DFT results

With r2SCAN+rVV10, we obtain for germanium telluride (GeTe) in Pnma an RMS atomic displacement (Ge, a axis, 298 K) of 0.144 Å, an rms displacement of Ge along the b axis at 298 K of 0.126 Å, an rms displacement of Ge along c at 298 K of 0.145 Å, an RMS atomic displacement (Te, a axis, 298 K) of 0.135 Å, an rms displacement of Te along the b axis at 298 K of 0.111 Å and an rms displacement of Te along c at 298 K of 0.141 Å.
Calculations on iridium trifluoride (IrF₃) in R3̄c with r2SCAN yield a mean energy of the longitudinal polar phonons of 73 meV.
Calculations on Bi₂MoO₆ in Cmce with r2SCAN with spin–orbit coupling (remark: The undoped crystal's own electrons and holes change the coefficient by 10 μV/K or more up to 10¹⁹ per cm³ at 600 K and up to 10²⁰ at 900 K, and the second set's often at heavier doping and lower temperature too. Those values, of which some even have their sign reversed, hang on the gap, and on giving electrons and holes the same relaxation time. r2SCAN usually makes a gap too narrow. HSE06 gives these bands a gap of 1.02 eV) yield an undoped Seebeck coefficient at 300 K of -558 uV/K, an undoped Seebeck coefficient at 600 K of -298 uV/K and an undoped Seebeck coefficient at 900 K of -205 uV/K.
With r2SCAN, we obtain for Ba₂LaBiO₆ in Pn3̄ an atomic volume of 17.1 Å^3/atom.
Calculations on Ba₂PdH₄ in Pnma with r2SCAN with spin–orbit coupling yield an intrinsic a-axis conductivity normalised by the relaxation time τ at 900 K of 0.00023 ×10¹⁸ per Ω m s, a relaxation-time-normalized electrical conductivity of the undoped crystal parallel to the b axis at 900 K of 0.00010 ×10¹⁸ per Ω m s and an intrinsic c-axis conductivity normalised by the relaxation time τ at 900 K of 0.00014 ×10¹⁸ per Ω m s.
Calculations on RbPdAlF₆ in Pnma with r2SCAN yield an RMS atomic displacement (Rb, a axis, 298 K) of 0.171 Å, an rms displacement of Rb along the b axis at 298 K of 0.224 Å, an rms displacement of Rb along c at 298 K of 0.145 Å, an RMS atomic displacement (Pd, a axis, 298 K) of 0.091 Å, an rms displacement of Pd along the b axis at 298 K of 0.089 Å and an rms displacement of Pd along c at 298 K of 0.089 Å.
Calculations on calcium selenite (CaSeO₃) in P2₁/c with r2SCAN yield a root-mean-square displacement of Ca along one axis at 298 K of 0.090 Å, a root-mean-square displacement of Se along one axis at 298 K of 0.079 Å and a root-mean-square displacement of O along one axis at 298 K of 0.107 Å.
Calculations on CsCl-type cesium auride in Pm3̄m with r2SCAN with spin–orbit coupling yield an undoped Seebeck coefficient at 900 K of -79 uV/K.
With r2SCAN+rVV10 and r2SCAN, we obtain for BaAs in P6̄2m a max. longitudinal piezo coefficient e of 0.08 C/m², a highest longitudinal piezoelectric charge constant d of 2.6 pC/N, a maximum shear piezoelectric coefficient d of 5.2 pC/N, a magnitude of the piezoelectric charge constant under hydrostatic pressure of 0.0 pC/N, a largest longitudinal open-circuit electric field per unit uniaxial stress of 27.7 mV m/N and a (k_t²)_max of 0.1 %.
With r2SCAN+rVV10, we obtain for Ge2As2Se5 in P-3m1 (remark: has imaginary modes; without LO-TO splitting) a top zone-centre optical mode of 234 cm-1.
Calculations on In₂Ga₄O₉ in P3̄c1 with r2SCAN yield an atomic volume of 10.6 Å^3/atom.
Calculations on Ti₃Ni₄Bi₂Sb₂ in I4̄2m with r2SCAN yield a C11 of 200 GPa, a C12 of 79.6 GPa, a C13 of 75.6 GPa, a C33 of 192 GPa, a C44 of 61.0 GPa and a C66 of 66.5 GPa.